HSE run on zinc blende indium monophosphide (No. 216), C_P-V_P complex, charge +1, spin 1/2, about Cs symmetry, nucleus: In with 4 P at 2.55 to 2.58 Å, 4.1 Å from the atom with the most spin (remark: this charge is never the stable one; the isotropic part lacks core polarization) finished: isotropic hyperfine coupling constant a_iso for ¹¹⁵In = 43.9 MHz, axial component of the ¹¹⁵In hyperfine tensor, (A∥ − a_iso)/2 = 4.04 MHz
r2SCAN on HSE06 geometries run on bixbyite diindium trioxide, Mo_In-O_i complex, charge 0, spin 1/2, on the In site with 6 O at a mean 2.19 Å, about C1 symmetry, nucleus: In with 6 O at 2.13 to 2.24 Å, 3.42 Å from the atom with the most spin (remark: the isotropic part lacks core polarization) finished: isotropic hyperfine coupling constant a_iso for ¹¹⁵In = 234 MHz, axial component of the ¹¹⁵In hyperfine tensor, (A∥ − a_iso)/2 = 2.90 MHz